Simulation summary

germanium telluride, two-dimensional crystal / GGA-PBEsol / ionization potential: 4.06 eV
In2SeS, two-dimensional crystal, strained +1.5% along both in-plane axes / HSE06@PBE (remark: doubtful) / ionization potential: 6.43 eV